First-principles data

compound	case	theory	remark	initial-state chemical shift of the Zn 1s binding energy from its mean in the defect-free film [eV]	change in the atom's initial-state Zn 1s binding energy on introducing the defect [eV]
amorphous In-Zn oxide (In:Zn = 1:5)	Zn atom (bonded to 4 O; 2.42 Å from the defect) at interstitial H (charge +1; as a hydroxyl; nearest metals Zn at 2.4 Å, Zn at 2.4 Å, Zn at 2.6 Å, Zn at 2.6 Å and In at 2.7 Å)	r²SCAN	not checked against measurements; a learned potential made the glass; without the cell's charged background, about 0.2 eV higher per unit of positive charge; with the core hole its sign may differ	0.30	0.18
a-GaZnO (Ga:Zn = 1:5)	Zn atom (bonded to 4 O; to 5 O without the defect; 2.64 Å from the defect) at interstitial H (charge -1; as H on metal; nearest metals Zn at 1.8 Å, Zn at 1.8 Å, Zn at 2.6 Å, Zn at 2.8 Å and Zn at 2.8 Å)	r²SCAN	not checked against measurements; a learned potential made the glass; usually not the lowest form at this charge; without the cell's charged background, about 0.2 eV higher per unit of positive charge; with the core hole its sign may differ	-0.02	0.11
amorphous oxide with a metal composition of In:Ga:Zn = 2:3:1	Zn atom (bonded to 5 O; 3.35 Å from the defect) at an O vacancy with one H 6.0 Å away (charge -1; as H on metal; the missing O was bonded to 1 In and 2 Ga; the metals nearest to the vacant site are In at 2.0 Å, Zn at 2.3 Å, Ga at 2.5 Å, Ga at 3.0 Å and In at 3.1 Å)	r²SCAN	not checked against measurements; a learned potential made the glass; it may ionize in a larger cell; metals trap two of the electrons, and in HSE06 such forms are almost never as stable as charge +1; without the cell's charged background, about 0.2 eV higher per unit of positive charge; with the core hole its sign may differ	-0.45	-0.10
amorphous Ga-Zn oxide (Ga:Zn = 1:2)	Zn atom (bonded to 4 O; 3.07 Å from the defect) at an O vacancy (charge +2; the missing O was bonded to 1 Ga and 2 Zn; nearest metals Zn at 1.7 Å, Ga at 2.6 Å, Zn at 3.1 Å, Zn at 3.2 Å and Ga at 3.3 Å)	r²SCAN	not checked against measurements; a learned potential made the glass; without the cell's charged background, about 0.2 eV higher per unit of positive charge; with the core hole its sign may differ	-0.08	0.04